orthorhombic Au2BiSr2 [Cmmm], (110)-oriented surface, film thickness 4.5 Å by r2SCAN → surface energy γ 0.8 J m⁻²
monoclinic Al3Ga3InN7 [Cm] by PBEsol → electron effective mass 0.21 m_e
Fe2PtAl3 [P4/mmm] by PBEsol+DMFT → maximum long-time d-shell magnetic moment in the paramagnetic phase 0.339 μ_B, maximum instantaneous local moment of a d shell 1.632 μ_B, quasiparticle mass enhancement 1.437
orthorhombic IOF3 (iodine oxytrifluoride) [P2_12_12_1], Sn_I, doped with 25% tin by r2SCAN+rVV10 → calculated largest energy gap near the Fermi level 2.409 eV, calculated HOMO-LUMO gap 0.962 eV